With optB88-vdW, we obtain for a sheet of Mo3SSe5 (Cm) (3 layers) (remark: doubtful) an E_vac − E_VBM of 4.83 eV.
Calculations on CsKPdCl4 (Imma) with DFT (PBEsol) yield a density of 3.077 g/cm3, a mean nearest-neighbor separation of 2.581 Å, a cell parameter a of 8.826 Å, a lattice constant b of 9.996 Å, a cell length c of 10.28 Å and an average nearest-neighbor distance around Cs (CN = 8) of 3.445 Å.
Calculations on the neutral Zr self-interstitial (Zrᵢ) in CuAl2-type Zr₂Fe (supercell of 24 atoms) with DFT-LDA yield a density of states within about 0.4 eV of the Fermi energy of 1.080 states/eV per atom.
Calculations on a freestanding sheet of TiSnS₂Se₂ (#10) (2-layer slab) with DFT-LDA yield a work function φ of 6.13 eV.
With r2SCAN meta-GGA, we obtain for the (11-20) surface of Al4PBi2Sb (P3m1) (10.8 Å film) (remark: doubtful: it includes the strain energy of another functional's geometry) a surface energy per unit area of 0.38 J/m2.
With DFT (PBE), we obtain for MgZn₅GaAl₃O₁₂ (#8) a harmonic mean of the directional hole effective masses of 1.420 m_0 and an alloy formation enthalpy from the Cm parent compounds Zn₆GaAl₃O₁₂ and Mg₆GaAl₃O₁₂ of 0.111 meV/atom.
With DFT-LDA, we obtain for Mg substituting for Zn (next to 5 Pt and 1 Zn) in Pt3Zn3Ge2 (Pm) (16.7% Mg) a density of states within about 0.4 eV of the Fermi energy of 0.319 states/eV per atom.
Calculations on a C-on-N substitution (CN) in osbornite (TiN) (substituted fraction x = 1/16) with DFT-LDA yield a density of states within about 0.4 eV of the Fermi energy of 0.388 states/eV per atom.